Computed values

Task: estimate the r2SCAN result for the (010) surface of YIrGe in Pnma (6.4 Å film).
Answer: density of states within about 0.2 eV of the Fermi energy 0.509 states/eV per atom

Q: What does PBEsol give for a hexagonal niobium disilicide(0001) slab (13.1 Å thick)?
A: The density of states within about 0.2 eV of the Fermi energy is 0.654 states/eV per atom.

Task: estimate the rVV10 result for NbMo2Se4Te2 in Cm.
Answer: density of states within about 0.2 eV of the Fermi energy 0.568 states/eV per atom

Task: estimate the r2SCAN result for the (11-20) surface of NbCu2 in P6/mmm (4.2 Å film).
Answer: density of states within about 0.2 eV of the Fermi energy 1.147 states/eV per atom

Task: estimate the PBEsol result for a (100)-oriented film of SrIn2Bi (thickness ≈ 10 Å, indices referred to the ordered cell) (remark: doubtful).
Answer: density of states within about 0.2 eV of the Fermi energy 0.495 states/eV per atom

Task: estimate the PBEsol result for a Ca2Pd4InSn(10-10) slab in P-3m1 (11.8 Å thick).
Answer: density of states within about 0.2 eV of the Fermi energy 0.503 states/eV per atom

Task: estimate the MVS result for a (100)-oriented film of Pt2AgZn2 (slab thickness of about 7 Å, indexed in the ordered cell, Pt atoms nearest the surface replaced with Pd).
Answer: density of states within about 0.2 eV of the Fermi energy 0.310 states/eV per atom

Task: estimate the vdW-DF2 result for Ta2NbGe2 in P4/mbm.
Answer: density of states within about 0.2 eV of the Fermi energy 0.617 states/eV per atom

Task: estimate the r2SCAN+SOC result for Zr2RhAu6 in C2/m.
Answer: density of states within about 0.2 eV of the Fermi energy 0.384 states/eV per atom

Task: estimate the HSE06 result for the (100) surface of Ag2Cu3 in P4/mmm (9.7 Å film).
Answer: density of states within about 0.2 eV of the Fermi energy 0.236 states/eV per atom

Task: estimate the LDA result for a Ca2Cu2Ga(100) slab in Immm (4.2 Å thick).
Answer: density of states within about 0.2 eV of the Fermi energy 0.662 states/eV per atom

Q: What does MGGAC give for WTiSiGe3 in C2?
A: The density of states within about 0.2 eV of the Fermi energy is 0.307 states/eV per atom.

Task: estimate the optPBE-vdW result for a ScPt3Ga3(0001) slab in R-3 (11.7 Å thick).
Answer: density of states within about 0.2 eV of the Fermi energy 0.290 states/eV per atom

Task: estimate the r2SCAN result for the (11-20) surface of ZrCuGa in P-6m2 (4.1 Å film).
Answer: density of states within about 0.2 eV of the Fermi energy 1.152 states/eV per atom

Q: What does MVS give for a TiTaSi(101) slab in P4/nmm (9.6 Å thick)?
A: The density of states within about 0.2 eV of the Fermi energy is 0.846 states/eV per atom.

Task: estimate the optPBE-vdW result for the (11-20) surface of Ca4In3 in R-3 (14.5 Å film).
Answer: density of states within about 0.2 eV of the Fermi energy 0.833 states/eV per atom